Task: estimate the HSE06 result for a nitrogen–nitrogen defect pair (N_O–N_O) in wurtzite zinc oxide (charge -1, spin 1/2, about Cs symmetry, nucleus: Zn with 1 N at 1.94 Å and 3 O at 1.99 to 2.02 Å, 1.94 Å from the atom with the most spin, mean of 2 alike).
Answer: CQ(⁶⁷Zn) -16.7 MHz, EFG asymmetry (Vxx − Vyy)/Vzz 0.47, Voronoi spin population of the atom 0.019 electrons, l = 0 projected spin population in the atom's PAW sphere 0.001 electrons, PAW-sphere p spin population of the atom 0.006 electrons and d-orbital spin population in the atom's PAW sphere 0.013 electrons

Q: What does r²SCAN on HSE06 geometries give for an aluminum–vacancy defect pair (Al_Ga–V_Ga) in monoclinic IGZO (InGaZnO4) in #10 (Ga and Zn ordered in rows, charge -2, spin 1/2, about Cs symmetry, nucleus: Zn with 5 O at 1.99 to 2.08 Å, 2.08 Å from the atom with the most spin, mean of 2 alike) (remark: the sign means little, as η is near 1)?
A: The CQ(⁶⁷Zn) is -19.5 MHz.